| Compound | Symmetry | System | Method | Remark | Result |
|---|---|---|---|---|---|
| decomposition of surface-bound MoO₂I₂ to surface-bound MoOI₂ and oxygen adatom on Mo(110) | - | - | rev-vdW-DF2 | this method missed its lab check; it probably has a faster way to split | activation energy (Ea) relative to the adsorbed reactant state 0.42 eV; saddle-point energy with respect to the gaseous reactant -5.86 eV |
| amorphous SiBCN with 8% H (modelled as Si28B24N54C8H10) | - | reaction Si-C + H2O → Si-OH + H-C of one molecule with one Si-C bond, at one 1.82 Å bond picked for a low transition state, with the attacked Si bonded to 3 N and 1 C, and the leaving C to 1 B and 2 Si at angles of 106° and 133° to the bond | r²SCAN+rVV10 | this method missed its lab check on reaction energies; the glass is a bond-switching model; other bonds change too; this glass's gap and easiest reactions may be those of defects; the attacked bond doesn't fully break; counted from a lower form of the glass | energy of reaction from the separated gas molecule and glass, negative when energetically favored -0.89 eV |
| decomposition of surface-bound CH₃C(CH₂)OH to surface-bound CH₃C(CH)OH and hydrogen adatom on Ru(0001) | - | - | rev-vdW-DF2 | this method missed its lab check | activation energy (Ea) relative to the adsorbed reactant state 0.23 eV; saddle-point energy with respect to the gaseous reactant -1.33 eV |
| α-quartz SiO2 | P3221 | interstitial Ir, charge -1, atom: O with 2 Si at 1.77 Å and 1 Ir at 2.05 Å, 2.0 Å from the defect | PBEsol ΔSCF on r²SCAN geometries | such values missed their lab check | binding-energy shift of the O 1s photoemission peak from its position in the defect-free material -2.04 eV |
| hexagonal gallium nitride | - | substitutional Pd on the Ga site, M_tot = 3 μ_B at q = 0, M_tot = 2 μ_B at q = -1 | HISS | such values missed their lab check | emission FWHM at 0 K for electron capture in charge state 0 0.43 eV; emission FWHM at 0 K for hole capture in charge state -1 0.40 eV |
| LaF₃ (0001) surface | - | reaction La(CH3)2* + F* + CH4(g) → La(CH3)3* + HF(g) at a top La atom (originally bonded to 9 F), in-plane supercell area: 1.33 nm2 | r²SCAN+rVV10 | not checked against measurements | reaction energy of the ligand's uptake 3.51 eV |
| gaseous GaH3(AsH3) | - | name: (arsine)trihydridogallium | binary-encounter-Bethe (BEB) theory on Hartree-Fock orbitals with an ωB97M-V threshold | not checked against measurements | total electron-impact ionization cross section Q_ion(12 eV) 0.625 Å²; total electron-impact ionization cross section Q_ion(15 eV) 1.93 Å²; total electron-impact ionization cross section Q_ion(20 eV) 4.37 Å²; total electron-impact ionization cross section Q_ion(30 eV) 7.32 Å²; total electron-impact ionization cross section Q_ion(50 eV) 9.29 Å²; total electron-impact ionization cross section Q_ion(70 eV) 9.44 Å² |
| the reaction Si2H6* → 2 SiH3* on Si-terminated Mo3Si(110) | - | - | optB88-vdW//rev-vdW-DF2 | the same calculation in rev-vdW-DF2 missed its lab check; an earlier saddle may be higher | saddle-point energy with respect to the gaseous reactant -1.43 eV |